Calculated properties

an O vacancy with added H near the interface of Si4O5N2 on Si(001), 0.6 Å into the amorphous Si4O5N2 from interface 1 by DFT (r2SCAN) (remark: one site in one model; this method missed its lab check) -> d(Si-H), q = 0 1.471 Å, harmonic-approximation Si-H stretch wavenumber ν̃ at q = 0 2260 cm-1, fundamental Si-H stretch frequency (anharmonic), charge state 0 2182 cm-1, harmonic Si-D stretch wavenumber at charge state 0 1626 cm-1, anharmonic stretch wavenumber of the Si-D bond, charge 0 1586 cm-1